Ca1 Cs4 F12 Mg3 (R-3m)
functional: r2SCAN
remark: without LO-TO splitting
maximum zone-center phonon frequency (no LO-TO splitting): 547 cm^-1

O3 Te1 (R-3c), free holes
functional: HSE06 + SOC
maximum PF/τ at 300 K: 22 ×10¹⁰ W/(m K² s)
maximum PF/τ at 600 K: 42 ×10¹⁰ W/(m K² s)
maximum PF/τ at 900 K: 51 ×10¹⁰ W/(m K² s)

Co2 Nb1 Sn1 (Fm-3m)
functional: r2SCAN
mean force-constant self-term for Co: 121 N/m
mean force-constant self-term for Nb: 173 N/m
mean force-constant self-term for Sn: 187 N/m

AsPO5 (C2/c)
functional: r2SCAN
electron Fröhlich parameter αe: 2.26
electron polaron binding energy Ep: 195 meV
electron polaron mass: 1.2 m₀
valence-band Fröhlich constant: 4.76
polaron binding energy for holes: 426 meV
hole effective mass including the polaron correction: 15 m₀

ZrTiO4 (P21212)
functional: r2SCAN
electron Fröhlich parameter αe: 4.58
electron polaron binding energy Ep: 407 meV
electron polaron mass: 18 m₀
mean polar LO phonon energy: 83 meV

O2 Pb1 (C2/m), at 600 K
functional: r2SCAN
κL: 4.0 W/(m·K)
lattice thermal conductivity κ_pure of isotopically pure material: 4.0 W/(m·K)
lattice thermal conductivity of a polycrystal with 100 nm grains: 3.2 W/(m·K)
lattice thermal diffusivity: 1.5 mm²/s
CV per unit volume: 2.67 MJ/(m³ K)
heat-capacity-weighted anharmonic linewidth (% of frequency): 4.0

Ba1 Ir1 O6 Ti1 (P312), at 600 K
functional: r2SCAN
cubic-to-harmonic force ratio in percent at classical thermal displacements: 23
% of heat-carrying phonon scattering from 4ph processes: 17
Wigner coherence term as a percentage of total κL: 23

Ag1 Se8 Y5 (F-43m)
functional: r2SCAN and r2SCAN+rVV10
remark: signs depend on the cell's orientation
Pockels coefficient r41: -0.15 pm/V

Ru3 Ta1 (Pm-3m)
functional: r2SCAN
Raman efficiency of the strongest peak: 0 ×10⁻⁹ per cm per sr
spectrally integrated Raman efficiency (all bands): 0 ×10⁻⁹ per cm per sr

S3 Sb2 (R-3m), negative charge carriers (e⁻)
functional: r2SCAN + SOC
remark: The undoped crystal's own electrons and holes change the coefficient by 10 μV/K or more up to 10¹⁸ per cm³ at 600 K and up to 10¹⁹ at 900 K, and the second set's often at heavier doping and lower temperature too. Those values hang on the gap, and on giving electrons and holes the same relaxation time. r2SCAN usually makes a gap too narrow. HSE06 gives these bands a gap of 0.70 eV
maximum power factor divided by relaxation time at 900 K with a Seebeck coefficient magnitude of at least 100 μV/K: 15 ×10¹⁰ W/(m K² s)

B4 In1 O7 (Pmn21)
functional: r2SCAN and HSE06
maximum squared thickness-shear coupling factor: 16.8 %
maximum clamped-film piezoelectric constant e31,f: 1.78 C/m²
maximum harvesting FOM (e31,f)²/(ε_0ε_r): 17.7 GPa

fergusonite YNbO4 (C2/c), at 300 K
functional: r2SCAN
median free path ℓ of the phonons that carry heat: 14 nm
median heat-carrier speed: 3.2 km/s
median lifetime of heat-carrying phonons: 3.8 ps